Simulation summary

According to r2SCAN+rVV10, the Cs2HgNiCl6 (111) surface in I4/mmm, no. 139 has an electron affinity at the semilocal level of 5.06 eV and a semilocal ionisation potential IP = E_vac − E_V of 5.97 eV.

At the r2SCAN level, the (010) surface of TmAuW2O8 in P2/c (remark: 4f levels left out) shows an electron affinity at the semilocal level of 5.05 eV and a semilocal ionisation potential IP = E_vac − E_V of 7.17 eV.